Calculated properties

La2AgCuSi2 (lanthanum silver copper silicide) (P-6m2, no. 187)
functional: HSE06
formation enthalpy: -0.6 eV per atom

TaNi2In (Fm-3m)
functional: r2SCAN+rVV10
formation enthalpy: -0.2 eV per atom

Zr2Cu3Si (R-3m)
functional: LDA
remark: doubtful: it includes the strain energy of another functional's geometry
formation enthalpy: -0.4 eV per atom

AgCuSi (P-6m2)
functional: HSE06
formation enthalpy: 0.2 eV per atom

In3P2Sb (Imm2, no. 44)
functional: PET-MAD-S 1.6 (machine-learned potential)
formation enthalpy: -0.3 eV per atom

AgGa2Ge (silver gallium germanide) (P4/mmm, no. 123)
functional: HSE06
remark: doubtful: it includes the strain energy of another functional's geometry
formation enthalpy: 0.2 eV per atom

SiGe3 (I-42d)
functional: PET-OMAD-S (machine-learned potential)
formation enthalpy: 0.0 eV per atom

intermetallic TiTa2Mo (F-43m, no. 216)
functional: RPA@r2SCAN
formation enthalpy: 0.0 eV per atom

CdZnAl4O8 (cadmium zinc aluminum oxide) (R3m, no. 160)
functional: LDA
remark: doubtful: it includes the strain energy of another functional's geometry
formation enthalpy: -2.8 eV per atom

intermetallic TiZr3Ga2 (Fmm2, no. 42)
functional: MACE-MPA-0 (machine-learned potential)
formation enthalpy: -0.4 eV per atom

InSiTe3 (R-3, no. 148)
functional: rVV10
formation enthalpy: -0.2 eV per atom

Tl2ZrCl4Br2 (C2/m)
functional: r²SCAN
formation enthalpy: -1.7 eV per atom

intermetallic ZrRhPtPd (Pmmm, no. 47)
functional: PBEsol
formation enthalpy: -0.9 eV per atom

Ti2SSeTe2 (P3m1, no. 156)
functional: PBEsol
remark: doubtful: it includes the strain energy of another functional's geometry
formation enthalpy: -0.8 eV per atom

BaSrZn2SiSn (P3m1, no. 156)
functional: PET-MAD-S 1.6 (machine-learned potential)
formation enthalpy: -0.6 eV per atom

SnPb4Se2Te3 (R3m, no. 160)
functional: LDA
remark: doubtful: it includes the strain energy of another functional's geometry
formation enthalpy: -0.5 eV per atom

Ti8ZnCd (Cmmm)
functional: r²SCAN
formation enthalpy: 0.0 eV per atom

intermetallic Sc9HfZr2 (Immm, no. 71)
functional: BEEF-vdW
formation enthalpy: 0.0 eV per atom

La3CuO6 (lanthanum copper oxide) (P2/m, no. 10)
functional: r²SCAN
formation enthalpy: -3.0 eV per atom

AgGaP2Se2S4 (P1)
functional: HSE06+D3(BJ)
formation enthalpy: -0.4 eV per atom

intermetallic YHfAl (P4/nmm, no. 129)
functional: HSE06
formation enthalpy: -0.3 eV per atom

MoVP (molybdenum vanadium phosphide) (P-62m, no. 189)
functional: MACE-MPA-0 (machine-learned potential)
formation enthalpy: -0.6 eV per atom

Rb3RhH6 (rubidium rhodium hydride) (Fm-3m, no. 225)
functional: WC
formation enthalpy: -0.3 eV per atom

intermetallic BaCa2LaIr (P4/mmm, no. 123)
functional: MACE-MPA-0 (machine-learned potential)
formation enthalpy: -0.3 eV per atom

Ti2In (P63/mmc)
functional: LDA
formation enthalpy: -0.2 eV per atom

CdSc3N (Pm-3m)
functional: HSE06
formation enthalpy: -1.1 eV per atom

MgAgO2 (magnesium silver oxide) (Cmmm, no. 65)
functional: SCAN
remark: doubtful: it includes the strain energy of another functional's geometry
formation enthalpy: -1.5 eV per atom

Cs6Te2SeS (P3, no. 143)
functional: optB86b-vdW
remark: doubtful: it includes the strain energy of another functional's geometry
formation enthalpy: -1.1 eV per atom

AuHg2GaTe4 (gold mercury gallium telluride) (I-42m, no. 121)
functional: PBEsol
formation enthalpy: -0.2 eV per atom

InGaAsBi (P3m1, no. 156)
functional: PET-OMAD-S (machine-learned potential)
formation enthalpy: -0.1 eV per atom

intermetallic CsK3Au2Bi2 (Pm, no. 6)
functional: AM05
remark: doubtful: it includes the strain energy of another functional's geometry
formation enthalpy: -0.4 eV per atom

MgHf4InN2 (magnesium hafnium indium nitride) (P-6m2, no. 187)
functional: MS-B86bl
formation enthalpy: -0.9 eV per atom